Computed values

HgZn4SSe4 in R3m, +1% biaxial strain in the (10-10) plane by PBEsol (remark: doubtful: the gap is so narrow that the bands may be crossed or inverted) → theoretical VBM–CBM gap 0.11 eV
CaMgAgLa in Imm2 by PET-OMAD-S (machine-learned potential) → highest Gamma-point phonon wavenumber of the calculated cell 206.5 cm⁻¹, mixing energy relative to CaMg2La and CaAg2La in the Fm-3m structure 28.11 meV atom⁻¹
LuScAs2O8 in I-4m2 by PBEsol → static k value 12.2
MnCoNi10 in C2/m by PBEsol+SOC → theoretical VBM–CBM gap 0.00 eV
LiHBrI in Pm by r2SCAN → theoretical VBM–CBM gap 4.03 eV
LiSrCuF6 in P312, +2.25% uniaxial strain along [1-100], other dimensions held by HSE06 → theoretical VBM–CBM gap 4.17 eV
BaClBr in Pnma by PBEsol (remark: without LO-TO splitting) → highest Γ-point phonon frequency 166 cm⁻¹
SnB2ZrS3O3 in P1 by HSE06 → theoretical direct band gap 3.109 eV, harmonic average of the effective mass of holes over crystal directions 1.319 m₀, G_VRH 18.70 GPa, VRH-averaged elastic modulus E 48.43 GPa, Hill-averaged Poisson ratio 0.295, longitudinal sound velocity vl (polycrystalline) 4.337 km/s
TaNi6Cu in P-6m2 by PET-OMat-S (machine-learned potential) → G_VRH 76.71 GPa, VRH-averaged elastic modulus E 204.1 GPa, C11 308.6 GPa, C12 158.9 GPa, C13 127.8 GPa, C33 355.4 GPa
AgGaSe2 in Pmn2_1 by PET-OMAD-S (machine-learned potential) → formation energy from the elements -0.34 eV/atom [experiment: AgGaSe2 (I-42d): formation enthalpy = -239.4 kJ/mol, or -0.6203 eV/atom (298 K, EMF)]
GaBNP in Pmc2_1, uniaxially strained by -1.2% along [100] by PET-MAD-S 1.6+D3(BJ) (machine-learned potential) → energy relative to the unstrained structure 1.533 meV atom⁻¹, longitudinal stress in uniaxial tension (+) or compression (−) -3.534 GPa
VNi2Sn in Fm-3m, keeping the NbNi2Sn lattice by rMS-RPBEl → magnetization M 0.54 μB/atom
Ba3Tl2O6 in I4/mmm by MACE-MPA-0 (machine-learned potential) → lowest Γ-point phonon frequency excluding acoustic modes (imaginary reported as negative) -57.48 cm⁻¹
delta′-Ti2N by r2SCAN → a-axis lattice constant 4.129 Å, unit cell dimension c 8.853 Å, D_calc 4.830 g/cm^3, average nearest-neighbour interatomic distance 2.047 Å, shortest N nearest-neighbour distance 2.047 Å, largest N–ligand distance in the first coordination shell 2.071 Å [experiment: a = 4.14, c = 8.805 Å (α, tetragonal); Ti2N (P42/mnm): density = 4.913 g/cm³ (X-ray density)]
CaZrIr in P4/nmm by PBEsol → formation energy from the elements -0.52 eV/atom
PbSi6C7 in I-4m2 by PET-OMAD-S (machine-learned potential) → volume 11.3 A^3/atom
CsRb2NbSe3Te in Cm, uniaxially strained by +1% along [010] by PBEsol → volume 38.1 A^3/atom
cubic InN by HSE06 → theoretical VBM–CBM gap 0.51 eV [experiment: band gap = 0.61 eV (zincblende, direct)]
Ni2CuAl in I-4m2 by PBEsol → volume 11.2 A^3/atom
CdCu6In in P-6m2 by PET-OMAD-S (machine-learned potential) → formation energy from the elements 0.01 eV/atom
Zr3CN2 in P-62m by TM → volume 12.6 A^3/atom
Y3Au3Ag3AlGa2 in Imm2 by r2SCAN → density of states within about 0.4 eV of the Fermi energy 0.352 states/eV per atom, highest Gamma-point phonon wavenumber of the calculated cell 225.2 cm⁻¹
Al2GeS in I-42d, biaxially strained by -0.5% in the (110) plane by HSE06 (remark: without LO-TO splitting) → highest Γ-point phonon frequency 404 cm⁻¹
LiYS2 in P-3m1 by SOGGA → theoretical direct band gap 2.264 eV